Simulation summary

cubic Rb2TiF6, neutral Ti-site vacancy (V_Ti), pure-element reservoirs, 36-atom supercell / HSE06 hybrid DFT (remark: doubtful: it includes the strain energy of another functional's geometry) / defect formation energy 20.88 eV
Ca-Mg-Cu compound Ca2MgCu2 (P-3m1), neutral Cu-site vacancy (V_Cu), pure-element reservoirs, 30-atom supercell / DFT (PBEsol) (remark: doubtful) / defect formation energy 0.10 eV